Calculated properties

- Co₄NiSi₅ [P4/m]: r2SCAN near-Fermi-level density of states (DOS, window half-width ≈ 0.4 eV) 0.391 states/eV per atom, degree of spin polarisation around E_F -46.34 %, max. atomic spin moment m_s 0.819 Bohr magnetons
- B2 TiRu, lead substituting for ruthenium, doped with 12.5% lead: r2SCAN+rVV10+SOC near-Fermi-level density of states (DOS, window half-width ≈ 0.4 eV) 0.636 states/eV per atom
- Ir₂CuZn₃ [P2/m]: PBEsol (remark: doubtful: it relaxed to a cell whose proportions differ from the given one's by over 8%) K_0 198 GPa
- W₄B₃ [C2/m]: PET-OMat-S (machine-learned potential) ΔH_f -0.24 eV per atom
- ZrNi₁₂ [C2/m]: HSE06 near-Fermi-level density of states (DOS, window half-width ≈ 0.4 eV) 0.325 states/eV per atom, degree of spin polarisation around E_F -10.71 %, max. atomic spin moment m_s 0.838 Bohr magnetons
- Bi₂Sb₄SeTe₈, neutral tellurium-on-bismuth antisite (next to 2 Se and 4 Te) in a sheet, calculated in a cell of 30 atoms: r2SCAN theoretical largest energy gap near the Fermi level 0.325 eV, theoretical gap between the highest occupied and lowest unoccupied levels 0.000 eV
- TiIrO₄ [Pmn2₁]: r2SCAN cell parameter a 3.066 angstrom, unit cell dimension b 9.126 angstrom, unit cell dimension c 4.531 angstrom
- Fe₃Co₂Ni [P4mm]: PBEsol K_0 165 GPa
- ordered Ga₀.₈Al₀.₂As₀.₂Sb₀.₈ [Imm2], neutral aluminum-on-antimony antisite (site 1 of 4), calculated in a cell of 30 atoms: HSE06 theoretical gap between the highest occupied and lowest unoccupied levels 0.000 eV
- ordered LiIn₂BiSe₁.₅S₀.₅ [C2]: HSE06 volume 29.3 Å^3/atom
- Ag₃CuAl₂, film with its surfaces parallel to the (110) planes, thickness t ≈ 9 Å (ordered-cell indices), Au substitution at the outermost Ag sites: HSE06 theoretical band-gap energy 0.00 eV
- ordered In₀.₄Ga₀.₂Al₀.₄As (100) surface [C2], 13.9 Å thick: r2SCAN valence band maximum below the vacuum level 4.82 eV